At the LDA on r2SCAN+rVV10 geometries level, a free-standing (010) film of 6 cation layers cut from polar orthorhombic (Pca21) ZrO2 (polar axis c, 2×1 cell, bare, doped with 1 Al for Zr and 1 interstitial H per 54 Å² cell, dopants in the outermost cation layer) (remark: the same calculation in r2SCAN+rVV10 missed its lab check) shows an E_seg (referenced to the film center, negative if favorable) of -1.122 eV per Al.
According to one-shot HSE06 on r2SCAN+rVV10 orbitals and geometries, a free-standing rutile (P42/mnm) GeO2(110) slab with 6 cation layers (bare 2×1 supercell of 36 Å² with 2 Al substituting for Ge and 1 O vacancy, dopants in cation layer 2 from the surface) (remark: the same calculation in r2SCAN+rVV10 missed its lab check) has an E_seg (referenced to the film center, negative if favorable) of -0.181 eV per Al.
According to r2SCAN+rVV10, an m-HfO2 (001) slab in vacuum (P21/c, 6 cation layers) (2×1 in-plane supercell, bare slab, 1 Al replacing Hf plus 1 F replacing O in a 53 Å² cell, dopants one cation layer below the surface) (remark: this method missed its lab check) has an E_seg (referenced to the film center, negative if favorable) of -0.291 eV per Al.